Computed values

According to r2SCAN+rVV10, the reaction O-H* + V(NMe2)4 → O-V(NMe2)3* + HNMe2 (first ligand exchange) on hydroxylated monoclinic HfO₂(1̄11) surface with terminal and bridging OH densities of 2.3 and 2.3 nm⁻², respectively (1.31 nm² slab cell) has a Bader partial charge of the reacting oxygen atom at the transition state of -1.32 e, a Bader partial charge of the reacting hydrogen atom at the transition state of 0.55 e, a Bader partial charge of the reacting vanadium atom at the transition state of 1.88 e and a Bader partial charge of the reacting nitrogen atom at the transition state of -1.19 e.
At the r2SCAN+rVV10 level, the reaction O-H* + Zn(iPr)2 → O-Zn(iPr)* + C3H8 (first ligand exchange) on hydroxylated wurtzite ZnO(0001) (5.6 bridging OH nm⁻²) (1.08 nm² slab cell) (remark: the polar slab has an unscreened field) shows a Bader partial charge of the reacting oxygen atom at the transition state of -1.24 e, a Bader partial charge of the reacting hydrogen atom at the transition state of 0.42 e, a Bader partial charge of the reacting zinc atom at the transition state of 1.00 e and a Bader partial charge of the reacting carbon atom at the transition state of -0.28 e.